When hexagonal Al2Bi2Ag2S3Cl8 (No. 190) is calculated with r2SCAN+rVV10 shifted to the HSE06 gap, the E_onset (direct absorption, α = 1/μm) is 3.14 eV, the theoretical absorption edge offset above Eg is 0.32 eV, the E_onset (direct absorption, α = 10/μm) is 3.38 eV, the direct optical absorption coefficient α at λ = 589 nm is 0.00 per μm and the maximum theoretical PV efficiency for a 0.5-micrometer-thick absorber (direct absorption only) is 3.0 %.
We ran DFT (r2SCAN) on monoclinic CaOBr2 (No. 8) and found that its b-axis hole effective mass is 0.80 m_e, its hole mass along an axis tilted 13° from [101] is 1.2 m_e and its hole mass along an axis tilted 14° from [10−1] is 12 m_e.